First-principles data

crystal	symmetry	system	theory	remark	surface energy per unit area [J m-2]
chalcopyrite CdGeP2	-	(001)-oriented surface	r2SCAN	-	0.83
Sc4Ir3Zn intermetallic	I4/mmm	(102)-oriented surface	r2SCAN	-	1.75
fcc Sr	-	(111)-oriented surface	r2SCAN	-	0.38
spinel Ga2ZnO4	Fd-3m	(100)-oriented surface	r2SCAN	may be polar	1.89
ordered Cu2ZnSn0.125Ge0.875S4	P-42m	(111)-oriented surface	r2SCAN	may be polar	0.57
Cu2MgSnTe4 (copper magnesium tin telluride)	I-42m	(112)-oriented surface	r2SCAN	may be polar	0.38
Hf5Ru3 intermetallic	P4/mmm	(104)-oriented surface	r2SCAN	-	2.16
Lu5Te7 (lutetium telluride)	C2/m	(001)-oriented surface, another cut	r2SCAN	-	0.36
La3Ge5 (lanthanum germanide)	Fdd2	(135)-oriented surface	r2SCAN	-	0.83
BiInS2 (bismuth indium sulfide)	P21/m	(111)-oriented surface	r2SCAN	-	0.19
ZnGaAlSe4 (zinc gallium aluminum selenide)	I-4	(100)-oriented surface	r2SCAN	-	0.51
stannite GaZn2CuS4	-	(102)-oriented surface	r2SCAN+rVV10	-	0.74
Mg2ZnO3 (magnesium zinc oxide)	Cmc21	(310)-oriented surface	r2SCAN	-	1.36
ordered Mg0.4Cd0.6Se	I-4m2	(101)-oriented surface	r2SCAN+rVV10	-	0.61
inverse spinel TiMg2O4	Imma	(110)-oriented surface	r2SCAN	-	1.15
AuBe	P213	(111) surface	r2SCAN	-	1.24
LaScCu2Si2 (lanthanum scandium copper silicide)	P-3m1	(0001)-oriented surface	r2SCAN	-	1.47
RuO4 (ruthenium oxide)	P-43n	(311)-oriented surface	r2SCAN+rVV10	-	0.19
WSi15N32	R-3	(40-41) surface	r2SCAN	-	3.04
BiSrBaSbO6	R3	(0001)-oriented surface	r2SCAN	perhaps lowered by a distortion	0.81
LaBi3S6	P21/m	(100) surface	r2SCAN+rVV10	-	0.45
Ga5As3Te3	Pmm2	(010) surface	r2SCAN	-	0.42
MgNi3C	Pm-3m	(110) surface	r2SCAN	-	2.08
NaGaCl4	P212121	(101) surface	r2SCAN+rVV10	-	0.22